Task: estimate the r²SCAN+rVV10 result for PbAtBr2 (C2/m).
Answer: hole mass (along b) 0.51 m_e and hole mass (at 25° from [101]) 14 m_e

Task: estimate the r²SCAN+U+rVV10 result for CoSeO3·H2O (#14).
Answer: hole mass (at 5° from the normal to the ab plane) 2.0 m_e, hole mass (at 5° from a) 4.2 m_e and hole mass (along b) 48 m_e

Task: estimate the DFT-r2SCAN result for Cd2SnGeP4 (I-4).
Answer: hole mass (in the ab plane) 0.50 m_e and hole mass (along c) 0.32 m_e

Q: What does DFT-r2SCAN give for Sr2CaWN4 (#31)?
A: The hole mass (along b) is 1.1 m_e, the hole mass (along c) is 2.2 m_e and the hole mass (along a) is 3.3 m_e.